Simulation summary

harmonic transition-state theory on r2SCAN+rVV10//rev-vdW-DF2 predicts that the reaction Rh(C2H4)2(acac)* → Rh(C2H4)(acac)* + C2H4* on Rh(111) precovered with 11.4 Al per nm² (1.57 nm² cell, acac: acetylacetonate) (remark: the same calculation in rev-vdW-DF2 missed its lab check on clean surfaces' barriers; the surface itself rearranges; it may split as it lands; the layer has a lower arrangement that the search missed; the barrier may be far too high, as the path may not begin at the reactant's lowest pose; the energy of spin polarization is rev-vdW-DF2's; the search may have missed a lower arrangement of the layer; the slab's lower magnetic state isn't used; may be too fast, as any rise to the separated fragments isn't counted) has a log10 of the forward rate constant in s⁻¹ at 200 °C of 1.2, a log10 of the forward rate constant in s⁻¹ at 300 °C of 3.5 and a log10 of the forward rate constant in s⁻¹ at 400 °C of 5.1.
harmonic transition-state theory on r2SCAN+rVV10//rev-vdW-DF2 gives the dissociation step H2(a) → 2 H(a) over Ir(111) with an adlayer of 2.9 PF3 per nm² (surface cell area 1.03 nm²) (remark: the same calculation in rev-vdW-DF2 missed its lab check on clean surfaces' barriers; a stray imaginary mode, so a lower structure may lie near; the saddle is mainly another motion than the bond's breaking) a log10 of the forward rate constant in s⁻¹ at 200 °C of 11.6, a log10 of the forward rate constant in s⁻¹ at 300 °C of 11.7, a log10 of the forward rate constant in s⁻¹ at 400 °C of 11.7, a base-10 logarithm of the per-site reverse rate constant in s⁻¹ at 300 °C and unit coverages of 5.0 and a common logarithm of the reaction probability per surface collision from the gas phase at 300 °C, layer blocking not included of -0.2.
harmonic transition-state theory on rev-vdW-DF2 gives the reaction HCOOH* → COOH* + H* on Ru(0001) precovered with 0.6 p-cymene per nm² (1.59 nm² cell, cymene: p-cymene) (remark: this method missed its lab check on clean surfaces' barriers) a log10 of the forward rate constant in s⁻¹ at 200 °C of 10.7, a log10 of the forward rate constant in s⁻¹ at 300 °C of 11.0, a log10 of the forward rate constant in s⁻¹ at 400 °C of 11.2 and a base-10 logarithm of the per-site reverse rate constant in s⁻¹ at 300 °C and unit coverages of 3.1.